Simulation summary

Compound, Symmetry, System, Method, Remark, Result
TiMn3Se6, R3, temperature: 300 K, r²SCAN, "metallic, and in good metals electrons carry most of the heat; the lattice part leaves out scattering by electrons, so may be too high", phonon thermal conductivity (κph) 1.9 W/(m·K); κ_lat without phonon-isotope scattering 2.0 W/(m·K); phonon thermal conductivity for a grain size of 100 nm 1.5 W/(m·K); phononic thermal diffusivity 1.0 mm²/s; constant-volume heat capacity 1.86 MJ/(m³ K); anharmonic phonon line width in % of frequency (heat-capacity-weighted average) 3.2
Al2ZnTe2Se2, P1, -, r2SCAN+rVV10 and r2SCAN, signs depend on the cell's orientation, d31 0.0 pC/N; d32 0.1 pC/N; d33 -0.1 pC/N; d34 -0.4 pC/N; d35 -0.9 pC/N; d36 2.7 pC/N
WTeO6, R-3, temperature: 600 K, r²SCAN, -, a-axis lattice thermal conductivity of a single 100 nm grain 9.0 W/(m·K); b-axis lattice thermal conductivity of a single 100 nm grain 9.0 W/(m·K); lattice thermal conductivity along the c axis within a single 100 nm grain 11 W/(m·K)
SnLi2S3, C2/c, electrons as charge carriers, HSE06+SOC, -, "Seebeck coefficient (1e+18 cm⁻³ doping, 900 K) -692 uV/K; Seebeck coefficient (1e+19 cm⁻³ doping, 900 K) -495 uV/K; Seebeck coefficient (1e+20 cm⁻³ doping, 900 K) -300 uV/K; Seebeck coefficient (1e+21 cm⁻³ doping, 900 K) -122 uV/K"
AuRbI3, C2/m, electrons as charge carriers, HSE06+SOC, -, "Seebeck coefficient (1e+18 cm⁻³ doping, 900 K) -350 uV/K; Seebeck coefficient (1e+19 cm⁻³ doping, 900 K) -366 uV/K; Seebeck coefficient (1e+20 cm⁻³ doping, 900 K) -179 uV/K; Seebeck coefficient (1e+21 cm⁻³ doping, 900 K) -51 uV/K"
Au2PdF8, P21/c, temperature: 600 K, r²SCAN, -, median heat-carrier speed in the most thermally conductive direction 1.2 km s⁻¹; median phonon scattering time for heat-carrying modes in the direction of best heat conduction 4.5 ps
CrRhBr6, C2, at 300 K, r2SCAN+U+rVV10, -, "lattice thermal conductivity along the a axis 5.9 W/(m·K); lattice thermal conductivity along the b axis 5.7 W/(m·K); κL,c 1.4 W/(m·K)"
IrNiF6, R-3, temperature: 600 K, r2SCAN+U, -, a-axis lattice thermal conductivity of a single 100 nm grain 3.7 W/(m·K); b-axis lattice thermal conductivity of a single 100 nm grain 3.7 W/(m·K); lattice thermal conductivity along the c axis within a single 100 nm grain 4.9 W/(m·K)
TiMgKCl6, C2/c, -, r2SCAN+U+rVV10, -, average self-force constant of K 34 N/m; average self-force constant of Mg 93 N/m; average self-force constant of Ti 181 N/m; average self-force constant of Cl 73 N/m
AgAl3As2Te2, P-4m2, -, HSE, -, high-frequency relative permittivity 7.74; refr. index 2.78; optical birefringence 0.054; sub-gap reflectivity R 0.222; electronic polarizability αe 34.7 Å³ per formula unit
pyrochlore Ru2Er2O7, -, -, r²SCAN, -, average self-force constant of Er 194 N/m; average self-force constant of Ru 458 N/m; average self-force constant of O 210 N/m
V4FeCuO12, C2, -, r2SCAN+U, -, Cu phonon band center 122 1/cm; Fe phonon band center 219 1/cm; V phonon band center 395 1/cm; O phonon band center 417 1/cm